Within r2SCAN with spin–orbit coupling, PaBaCsS4 [I4mm] is found to have a spin-orbit-induced spin splitting in the valence band of 0.00 meV, a spin-splitting parameter α of the valence band of 0.07 eV Å and a conduction-electron spin splitting of 0.00 meV.

SnAg8Te6 [Pmn21] was studied in r2SCAN with spin–orbit coupling, where its spin-orbit-induced spin splitting in the valence band equals 5 meV, its spin-splitting parameter α of the valence band equals 0.33 eV Å, its conduction-electron spin splitting equals 6 meV and its coefficient α of the linear-in-k spin splitting in the conduction band equals 0.37 eV Å.

InHgPSe [R3m] was studied in r2SCAN with spin–orbit coupling, where its spin-orbit-induced spin splitting in the valence band equals 5 meV, its spin-splitting parameter α of the valence band equals 0.14 eV Å, its conduction-electron spin splitting equals 2 meV and its coefficient α of the linear-in-k spin splitting in the conduction band equals 0.46 eV Å.

langbeinite-type Be3Zn2K2F12 was studied in r2SCAN with spin–orbit coupling, where its spin-orbit-induced spin splitting in the valence band equals 0.00 meV and its conduction-electron spin splitting equals 0.00 meV.

Within r2SCAN with spin–orbit coupling, K2PdI4 [I4/mmm] is found to have a spin-orbit-induced spin splitting in the valence band of 0.00 meV, a spin-splitting parameter α of the valence band of 0.00 eV Å, a conduction-electron spin splitting of 0.00 meV and a coefficient α of the linear-in-k spin splitting in the conduction band of 0.00 eV Å.

Within r2SCAN with spin–orbit coupling, CsZrF5 [P4/mmm] is found to have a spin-orbit-induced spin splitting in the valence band of 0.00 meV, a spin-splitting parameter α of the valence band of 0.00 eV Å, a conduction-electron spin splitting of 0.00 meV and a coefficient α of the linear-in-k spin splitting in the conduction band of 0.00 eV Å.

Ra2IBrF2 [P4mm] was studied in r2SCAN with spin–orbit coupling, where its spin-orbit-induced spin splitting in the valence band equals 0.00 meV and its conduction-electron spin splitting equals 0.00 meV.

TlRb2Cs3Br6 [C2/m] was studied in r2SCAN with spin–orbit coupling, where its spin-orbit-induced spin splitting in the valence band equals 0.00 meV, its spin-splitting parameter α of the valence band equals 0.00 eV Å, its conduction-electron spin splitting equals 0.00 meV and its coefficient α of the linear-in-k spin splitting in the conduction band equals 0.00 eV Å.

Within r2SCAN with spin–orbit coupling, GaLi3Fr2O4 [Ibam] is found to have a spin-orbit-induced spin splitting in the valence band of 0.00 meV, a spin-splitting parameter α of the valence band of 0.00 eV Å, a conduction-electron spin splitting of 0.00 meV and a coefficient α of the linear-in-k spin splitting in the conduction band of 0.00 eV Å.

Hf2MgK2Se6 [C2/m] was studied in r2SCAN with spin–orbit coupling, where its spin-orbit-induced spin splitting in the valence band equals 0.00 meV, its spin-splitting parameter α of the valence band equals 0.00 eV Å, its conduction-electron spin splitting equals 0.00 meV and its coefficient α of the linear-in-k spin splitting in the conduction band equals 0.00 eV Å.

Within r2SCAN with spin–orbit coupling, C8H8Cu2N8 [P21/c] is found to have a spin-orbit-induced spin splitting in the valence band of 0.00 meV, a spin-splitting parameter α of the valence band of 0.00 eV Å, a conduction-electron spin splitting of 0.00 meV and a coefficient α of the linear-in-k spin splitting in the conduction band of 0.00 eV Å.

Within r2SCAN with spin–orbit coupling, LaTlBr4 [C2/c] is found to have a spin-orbit-induced spin splitting in the valence band of 0.00 meV, a spin-splitting parameter α of the valence band of 0.00 eV Å, a conduction-electron spin splitting of 0.00 meV and a coefficient α of the linear-in-k spin splitting in the conduction band of 0.00 eV Å.

C5H5N5O5 [C2/c] was studied in r2SCAN with spin–orbit coupling, where its spin-orbit-induced spin splitting in the valence band equals 0.00 meV, its spin-splitting parameter α of the valence band equals 0.00 eV Å, its conduction-electron spin splitting equals 0.00 meV and its coefficient α of the linear-in-k spin splitting in the conduction band equals 0.00 eV Å.

CdBiFrCl6 [P312] was studied in r2SCAN with spin–orbit coupling, where its spin-orbit-induced spin splitting in the valence band equals 17 meV and its conduction-electron spin splitting equals 210 meV.

glaserite-type V2LuK3O8 was studied in r2SCAN with spin–orbit coupling, where its spin-orbit-induced spin splitting in the valence band equals 0.00 meV, its spin-splitting parameter α of the valence band equals 0.00 eV Å, its conduction-electron spin splitting equals 0.00 meV and its coefficient α of the linear-in-k spin splitting in the conduction band equals 0.00 eV Å.

C10H10Cl2N2 [P-1] was studied in r2SCAN with spin–orbit coupling, where its spin-orbit-induced spin splitting in the valence band equals 0.00 meV, its spin-splitting parameter α of the valence band equals 0.00 eV Å, its conduction-electron spin splitting equals 0.00 meV and its coefficient α of the linear-in-k spin splitting in the conduction band equals 0.00 eV Å.

Pa4Li3KO12 [Im-3] was studied in r2SCAN with spin–orbit coupling, where its spin-orbit-induced spin splitting in the valence band equals 0.00 meV, its spin-splitting parameter α of the valence band equals 0.00 eV Å, its conduction-electron spin splitting equals 0.00 meV and its coefficient α of the linear-in-k spin splitting in the conduction band equals 0.00 eV Å.

Within r2SCAN with spin–orbit coupling, Sn2TlBr5 [I4/mcm] is found to have a spin-orbit-induced spin splitting in the valence band of 0.00 meV, a spin-splitting parameter α of the valence band of 0.00 eV Å, a conduction-electron spin splitting of 0.00 meV and a coefficient α of the linear-in-k spin splitting in the conduction band of 0.00 eV Å.

CsHgBr2 [I-42m] was studied in r2SCAN with spin–orbit coupling, where its spin-orbit-induced spin splitting in the valence band equals 0.00 meV, its conduction-electron spin splitting equals 0.00 meV and its coefficient α of the linear-in-k spin splitting in the conduction band equals 0.06 eV Å.

C8H5BrO3 [P21/c] was studied in r2SCAN with spin–orbit coupling, where its spin-orbit-induced spin splitting in the valence band equals 0.00 meV, its spin-splitting parameter α of the valence band equals 0.00 eV Å, its conduction-electron spin splitting equals 0.00 meV and its coefficient α of the linear-in-k spin splitting in the conduction band equals 0.00 eV Å.

Rb2BaPt2C8N8 [P4/mmm] was studied in r2SCAN with spin–orbit coupling, where its spin-orbit-induced spin splitting in the valence band equals 0.00 meV, its spin-splitting parameter α of the valence band equals 0.00 eV Å, its conduction-electron spin splitting equals 0.00 meV and its coefficient α of the linear-in-k spin splitting in the conduction band equals 0.00 eV Å.

C7H12Cl3NO4S [P-1] was studied in r2SCAN with spin–orbit coupling, where its spin-orbit-induced spin splitting in the valence band equals 0.00 meV, its spin-splitting parameter α of the valence band equals 0.00 eV Å, its conduction-electron spin splitting equals 0.00 meV and its coefficient α of the linear-in-k spin splitting in the conduction band equals 0.00 eV Å.

Within r2SCAN with spin–orbit coupling, ZnAgRbSe2 [Cmme] is found to have a spin-orbit-induced spin splitting in the valence band of 0.00 meV, a spin-splitting parameter α of the valence band of 0.00 eV Å, a conduction-electron spin splitting of 0.00 meV and a coefficient α of the linear-in-k spin splitting in the conduction band of 0.00 eV Å.

Pb2TlKCl8 [P2/m] was studied in r2SCAN with spin–orbit coupling, where its spin-orbit-induced spin splitting in the valence band equals 0.00 meV, its spin-splitting parameter α of the valence band equals 0.00 eV Å, its conduction-electron spin splitting equals 0.00 meV and its coefficient α of the linear-in-k spin splitting in the conduction band equals 0.00 eV Å.